Q: What does DFT (PBEsol) give for the neutral point defect V_O (next to 1 La and 3 Y) in trigonal LaYCN2O2 (P3m1) (28-atom cell)?
A: The computed widest band gap in the vicinity of the Fermi level is 2.935 eV and the computed electronic gap between occupied and empty levels is 0.691 eV.

Q: What does optPBE-vdW give for monoclinic Ba6O5F (C2/m)?
A: The DOS within ~0.4 eV of E_F is 0.188 states/eV per atom.